Simulation summary

Compound & Case & Method & Remark & Bond dissociation energy (BDE) at 0 K [eV] \\
\hline
the gas-phase dissociation Pt(OH)(dmap) → Pt(OH) + dmap & dmap: 1-dimethylamino-2-propoxo & B2GP-PLYP-D3(BJ)//ωB97X-D3(BJ) & not checked against measurements & 4.40 \\
the gas-phase dissociation SbCl2(OtBu) → SbCl(OtBu) + Cl & - & CCSD(T)//ωB97X-D3(BJ) & not checked against measurements & 3.51 \\
dissociation of gaseous Fe(CO)$_{3}$(NH$_{3}$) into Fe(CO)$_{2}$(NH$_{3}$) and CO & - & CCSD(T)//ωB97X-D3(BJ) & not checked against measurements; some of this molecule's thresholds have a large triples correction; spin-contaminated & 1.71 \\
dissociation of gaseous TiF$_{4}$(NH$_{3}$) into TiF$_{4}$ and NH$_{3}$ & - & CCSD(T)//ωB97X-D3(BJ) & not checked against measurements & 0.81 \\
the gas-phase dissociation SiI(OMe)3 → SiI(OMe)2 + OCH3 & - & CCSD(T)//ωB97X-D3(BJ) & not checked against measurements & 5.20 \\
the gas-phase dissociation Mg(OH)(Me-amd) → Mg(OH) + Me-amd & Me-amd: N,N'-dimethylacetamidinato & r2SCAN-D4//ωB97X-D3(BJ) & not checked against measurements & 4.07 \\
reaction FeF(CO)$_{3}$(g) → Fe(CO)$_{3}$(g) + F(g) & - & CCSD(T)//ωB97X-D3(BJ) & not checked against measurements; some of this molecule's thresholds have a large triples correction; a ground state's spin is unsure; spin-contaminated & 4.46 \\
the gas-phase dissociation FeCpMe(CO)2 → FeCpMe(CO) + CO & - & r2SCAN-D4//ωB97X-D3(BJ) & not checked against measurements & 1.84 \\
gas-phase dissociation Mn(MeCp)(CO) → Mn(CO) + MeCp & - & CCSD(T)//ωB97X-D3(BJ) & not checked against measurements; spin-contaminated; a ligand is only loosely held, with no true bond & 2.93 \\
gas-phase dissociation V(NtBu)H3 → VH3 + NtBu & - & PBE0-D3(BJ)//ωB97X-D3(BJ) & not checked against measurements; the double hybrid and the other functionals disagree & 3.95 \\
gas-phase dissociation CoCp(C2Me2)(CO) → CoCp(CO) + MeC≡CMe & C2Me2: 2-butyne & ωB97M-V//ωB97X-D3(BJ) & not checked against measurements & 0.72 \\
dissociation of gaseous WCl$_{5}$(NiPr$_{2}$) into WCl$_{5}$ and NiPr$_{2}$ & - & r2SCAN-D4//ωB97X-D3(BJ) & not checked against measurements & 1.91 \\
gas-phase dissociation Ti(NHMe)(NMe2)3 → Ti(NMe2)3 + NHMe & - & r2SCAN-D4//ωB97X-D3(BJ) & not checked against measurements & 3.54 \\
gas-phase dissociation S(OH)(OtBu) → S(OtBu) + OH & - & CCSD(T)//ωB97X-D3(BJ) & not checked against measurements & 3.08 \\
the gas-phase dissociation Cu(nacnac)(PF3) → Cu(PF3) + nacnac & nacnac: N,N'-dimethyl-2,4-pentanediiminato & PBE0-D3(BJ)//ωB97X-D3(BJ) & not checked against measurements & 4.40 \\
gas-phase dissociation Si(tBu)F3 → Si(tBu)F2 + F & - & CCSD(T)//ωB97X-D3(BJ) & not checked against measurements & 7.07 \\
gas-phase dissociation SeMe(NiPr2) → Se(NiPr2) + CH3 & - & B2GP-PLYP-D3(BJ)//ωB97X-D3(BJ) & not checked against measurements & 2.01 \\
gas-phase dissociation TiH(iPr)3 → TiH(iPr)2 + iPr & - & r2SCAN-D4//ωB97X-D3(BJ) & not checked against measurements & 2.23 \\
gas-phase dissociation AlMe2(NC4H8) → AlMe2 + NC4H8 & ligand: pyrrolidino & PBE0-D3(BJ)//ωB97X-D3(BJ) & not checked against measurements & 3.80 \\
reaction Ge(GeH$_{3}$)Cl$_{3}$(g) → Ge(GeH$_{3}$)Cl$_{2}$(g) + Cl(g) & - & CCSD(T)//ωB97X-D3(BJ) & not checked against measurements & 3.89 \\
gas-phase dissociation Ni(OH)(dmap) → Ni(OH) + dmap & dmap: 1-dimethylamino-2-propoxo & PBE0-D3(BJ)//ωB97X-D3(BJ) & not checked against measurements & 4.32 \\
gas-phase dissociation Nb(O)HEt2 → Nb(O)Et2 + H & - & CCSD(T)//ωB97X-D3(BJ) & not checked against measurements; some of this molecule's thresholds have a large triples correction & 3.08 \\
the gas-phase dissociation PtHMe(cod) → PtH(cod) + CH3 & cod: 1,5-cyclooctadiene & ωB97M-V//ωB97X-D3(BJ) & not checked against measurements & 3.08 \\
dissociation of gaseous Sn(GeH$_{3}$)Cl$_{3}$ into SnCl$_{3}$ and GeH$_{3}$ & - & CCSD(T)//ωB97X-D3(BJ) & not checked against measurements & 2.71 \\